With DD-PBE0 + transition-state theory with r²SCAN prefactors, we obtain for an O vacancy with two H inside, in amorphous InGaZnO (cation ratio In:Ga:Zn = 4:2:3) (mean over sites) (remark: a learned potential made the glass; not checked against measurements; in r2SCAN it would probably ionise first at some sites; a larger cell would probably lower r2SCAN's barrier at some sites) a decimal logarithm of the per-second rate of the lowest-barrier step from two metal-bonded H to one metal-bonded H plus a hydroxyl group at 100 °C, charge 0 of 0.7, a decimal logarithm of the per-second rate of the lowest-barrier step from two metal-bonded H to one metal-bonded H plus a hydroxyl group at 250 °C, charge 0 of 4.2 and a decimal logarithm of the per-second rate of the lowest-barrier step from two metal-bonded H to one metal-bonded H plus a hydroxyl group at 400 °C, charge 0 of 6.2.

With PBEsol on r²SCAN+rVV10 geometries, we obtain for Y in place of Al at the 180° domain wall on (21-30) in wurtzite AlN (an IDB* with a kink every 2½ cells, whose step moves those kinks, at +4% biaxial strain across the polar axis, charge 0, one defect per 83 Å² of wall) (remark: not checked against measurements) a binding energy between defect and domain wall, Eb > 0 for attraction of 0.190 eV and an absolute value of the defect energy difference between the two domains of 0.001 eV.

With HSE06 on r²SCAN geometries, we obtain for an H atom (neighbours Zn at 1.84 Å (which has 4 O), In at 2.00 Å (5 O), In at 2.07 Å (4 O); nearest O at 2.53 and 2.76 Å; H at 2.19 Å) at an O vacancy holding two H (charge 0; as two H on metals; the missing O was bonded to 2 In, 1 Ga and 1 Zn; nearest metals Zn at 2.0 Å, Ga at 2.4 Å, In at 2.5 Å, In at 2.5 Å and Ga at 3.3 Å) in low-density amorphous InGaZnO4 (4.75 g/cm³) (remark: such values missed their lab check, which had only other elements; a learned potential made the glass; the sign means little, as η is near 1) a nuclear quadrupole coupling constant C_Q of ²H of -0.035 MHz and a quadrupolar asymmetry of 0.97.

Calculations on a surface Ti atom (bonded to H and 7 Si, and to C and Al of the adsorbate; 0.1 Å above the adsorbate-free surface's top heavy atom) beside reacted AlMe2Cl (inserted into a surface bond) on clean C54-TiSi2(001) slab (coverage 0.64 per nm²) with PBEsol ΔSCF on r²SCAN+rVV10 geometries (remark: its lab check passed, but had no case like this; the thin slab distorts; the surface is metastable, as it has a lower form; other products may be lower) yield a binding energy offset of the titanium 2p3/2 photoemission peak from the substrate's own peak of 0.54 eV.

With transition-state theory on r²SCAN+rVV10, we obtain for the reaction N-H* + MoO2Cl2 → N-MoO2Cl* + HCl at a full inhibitor layer of 1,2,4-triazole (bound by triazole + NH2* → C2H2N3* + NH3; 3.4 per nm²), less one molecule per cell, on a-Si3N4 slab terminated by NH2 (4.3 nm⁻²) and NH (4.3 nm⁻²) (1.16 nm² cell, gas at 10 Pa) (remark: not checked against measurements; its edge-sharing tetrahedra may be unusually reactive; one patch of a glass that a learned potential made; the slab has a lower form; with estimated vibrations) a log10 of the net turnover frequency in s⁻¹ at 250 °C, neglecting competing reactions of -3.5, a log10 of the net turnover frequency in s⁻¹ at 400 °C, neglecting competing reactions of -2.6 and a log10 of the net turnover frequency in s⁻¹ at 550 °C, neglecting competing reactions of -2.3.

With rev-vdW-DF2, we obtain for aniline adsorbed on W(110), with half a layer of O in threefold hollows (2×1) (coverage 0.88 per nm², intact) a minimum N-W distance between adsorbate N and surface W of 2.36 Å.

Calculations on an O atom (bonded to 1 Al at 1.81 Å and 2 Mo at 1.97 to 2.06 Å; 2.5 Å from the defect's centre; 1.3 Å outside the electrode's outer plane) at a Mo vacancy (0.3 Å outside the electrode's outer plane) in a stack of amorphous Al2O3 film with Mo(110) top and bottom electrodes and 6.2 × 10¹⁴ cm⁻² of extra oxygen with DFT-r2SCAN (remark: one small model of the interface; the stack has a lower, rebuilt form) yield a ground-state net Bader charge on the oxygen atom of -1.32 e.

With DFT-PBEsol, we obtain for SrAg5 (space group P6/mmm) (remark: not checked against measurements) a ρ₀λ product along a (constant mean free path approximation) of 14.7 ×10⁻¹⁶ Ω m², a resistivity–mean free path product for transport along c, constant-λ approximation of 8.30 ×10⁻¹⁶ Ω m² and an orientation-averaged ρ₀λ figure of merit in the constant-mean-free-path approximation of 11.7 ×10⁻¹⁶ Ω m².

Calculations on the band of the bend of SiH bonded to two Cl and Si (the higher in wavenumber of 2 such; one mode per cell) at the reacting site after the step SiHCl3(g) → SiHCl2* + Cl* (at two bonded surface atoms (bare Si and bare Si)) on (110)-oriented silicon with hydrogen surface termination outside the reaction site (1.3 nm² cell) with rev-vdW-DF2 (remark: the product may have lower forms) yield a harmonic vibrational frequency of 766 cm⁻¹.

Calculations on gaseous MgCl⁻ (singlet, anion of: magnesium monochloride) with ωB97X-D3(BJ) yield a q_Hirshfeld(Mg) of -0.44 e and a q_Hirshfeld(Cl) of -0.56 e.

With DFT-PBEsol, we obtain for the antiphase boundary on (0 0 1) with displacement vector 1/2[1 -1 0] in L12 Al3Li (remark: not checked against measurements) an anti-phase boundary energy of 0.085 J m⁻².

With RPBE//rev-vdW-DF2, we obtain for the Ti(N(CH3)2)(NH2) surface species on the N/Ti-terminated (100) facet of TiN (remark: the same calculation in rev-vdW-DF2 missed its lab check) a formation energy taking Ti(s), CH4(g), NH3(g) and H2(g) as the reference states of 1.74 eV.

With r²SCAN ΔSCF on r²SCAN+rVV10 geometries, we obtain for a Cl atom (in AlCl3HHfO2; bonded to Hf; accepting 2 H bonds from O) of the adsorbed product of the step Al-O-H* + HfCl4 → Al-O-HfCl3* + HCl (earlier: AlMe3 monomer binds at O-H and loses Me as CH4, then H2O replaces the grafted group's Me with OH, releasing CH4 (twice)) on α-cristobalite SiO2(101) with 4.9 single silanols per nm² (coverage 0.61 per nm²) (remark: its lab check passed, but had no case like this; the product may have lower forms) a BE(Cl 2p3/2) relative to E_vac of the surface prior to adsorption (single-line experimental calibration) of 204.92 eV.

With ωB97M-V//PBE0-D3(BJ), we obtain for the gas-phase reaction Zn(OtBu)2 + H2S → Zn(OtBu)(SH) + tBuOH (remark: not checked against measurements) a ΔH_rxn at 298 K of -55.9 kJ mol⁻¹, a Gibbs free energy of reaction at 298 K and 1 bar of -66 kJ mol⁻¹, a Gibbs free energy of reaction at 500 K and 1 bar of -74 kJ mol⁻¹ and a Gibbs free energy of reaction at 700 K and 1 bar of -83 kJ mol⁻¹.

With DFT-r2SCAN, we obtain for an O atom (bonded to 2 Ga and 1 Zn; 2.98 Å from the defect) at an O vacancy (charge 0; the missing O was bonded to 1 Ga and 3 Zn; nearest metals Zn at 1.5 Å, Ga at 1.5 Å, Zn at 2.0 Å, Zn at 2.3 Å and Zn at 3.4 Å) in amorphous mixed oxide of indium, gallium and zinc in the atomic proportions 1:3:6 (remark: such values missed their lab check; a learned potential made the glass) a ¹⁷O C_Q of 4.98 MHz and a quadrupolar asymmetry of 0.61.

With HSE06 ΔSCF on r²SCAN geometries, we obtain for an In atom (neighbours O at 2.09, 2.17, 2.21, 2.31 and 2.32 Å; H at 1.86 Å; nearest metal Ga at 2.91 Å; 1.86 Å from the defect) at interstitial H (charge -1; as H on metal; nearest metals In at 1.9 Å, In at 2.0 Å, Zn at 2.8 Å, In at 2.9 Å and Ga at 3.2 Å) in amorphous In-Ga-Zn oxide (In:Ga:Zn = 1:4:1) (remark: not checked against measurements; a learned potential made the glass; usually not the lowest form at this charge; without the cell's charged background, about 0.2 eV higher per unit of positive charge) an In 3d BE shift vs. mean In BE of the defect-free film of -0.07 eV.

With PW6B95-D3(BJ)//ωB97X-D3(BJ), we obtain for the vapor-phase conversion of Pt(CH3)2(CO) into PtH(CH3)2Cl(CO) via HCl oxidative addition (remark: the same calculation in ωB97M-V missed its lab check on transition metals' reaction enthalpies; a species has a lower, rearranged form) a ΔrH(298 K) of -34.5 kJ mol⁻¹.

Calculations on wurtzite GaN co-doped with Be (12.5% of cation sites) and Ti (12.5% of cation sites) (stress-free, one quasi-random Ga36Be6Ti6N48 cell) with DFT-PBEsol (remark: not checked against measurements) yield a low-frequency dielectric constant for E ⊥ c, clamped cell of 11.56 and a clamped static relative permittivity along the c axis of 14.04.

With ωB97M-V//ωB97X-D3(BJ), we obtain for the gas-phase abstraction Ta((CH3)3CN)(N(CH3)2)3 + H → Ta(CH3C(CH2)(CH3)N)(N(CH3)2)3 + H2 (remark: this method missed its lab check on transition metals' reaction enthalpies) a ΔrH(298 K) of -0.7 kJ mol⁻¹, a reaction Gibbs free energy (T = 100 °C, p = 1 bar) of -14.4 kJ mol⁻¹, a reaction Gibbs free energy (T = 200 °C, p = 1 bar) of -18.3 kJ mol⁻¹, a reaction Gibbs free energy (T = 300 °C, p = 1 bar) of -22.5 kJ mol⁻¹ and a reaction Gibbs free energy (T = 400 °C, p = 1 bar) of -26.7 kJ mol⁻¹.

With LAK on r²SCAN geometries, we obtain for an O atom (bonded to 2 In and 2 Zn; 2.99 Å from the defect) at an O vacancy holding one H (charge +1; as H on metal; the missing O was bonded to 1 In, 1 Ga and 2 Zn; nearest metals Ga at 1.8 Å, Zn at 2.0 Å, Zn at 2.4 Å, In at 2.6 Å and Zn at 3.5 Å) in amorphous mixed oxide of indium, gallium and zinc in the atomic proportions 2:1:3 (remark: such values missed their lab check; a learned potential made the glass) a ¹⁷O C_Q of 5.18 MHz.

Calculations on Pt2 Si1 (space group I4/mmm) with RPBE + defect scattering theory (remark: not checked against measurements; spin-orbit coupling would change it) yield a ρ0 per at.% excess Pt (dilute limit, Si vacancies) of 8.01 μΩ·cm.

Calculations on RuO4 adsorbed on a full inhibitor layer of 2,2,6,6-tetramethyl-3,5-heptanedione (enol) (bound by Hthd → C11H19O2* + ½ H2; 1.9 per nm²) on clean ruthenium (0001) surface (1.57 nm² cell) with rev-vdW-DF2//r²SCAN+rVV10 (remark: not checked against measurements; the adsorbed precursor is ionized, so this holds only at about one per cell) yield an energy of molecular adsorption, with negative values meaning bound of -0.87 eV.

Calculations on AlH2I adsorbed on Al-terminated Al3Ta(110) with detailed balance with unit sticking on RPBE//rev-vdW-DF2 (remark: the same calculation in rev-vdW-DF2 missed its lab check on binding energies) yield a log₁₀ of the desorption rate coefficient in s⁻¹ at 200 °C of 0.1, a log₁₀ of the desorption rate coefficient in s⁻¹ at 300 °C of 3.1 and a log₁₀ of the desorption rate coefficient in s⁻¹ at 400 °C of 5.2.

With PBE0-D3(BJ), we obtain for the gas-phase reaction Ir(C5Me5)(cod) + NH3 → Ir(NH2)(cod) + C5Me5H (cod: 1,5-cyclooctadiene) a transition-state imaginary wavenumber (magnitude) of 591 cm⁻¹, an internuclear distance of the partially broken N-H bond in the activated complex of 1.473 Å, an internuclear distance of the partially broken Ir-C bond in the activated complex of 3.220 Å, a C-H distance of the forming bond at the TS of 1.234 Å and an Ir-N distance of the forming bond at the TS of 2.041 Å.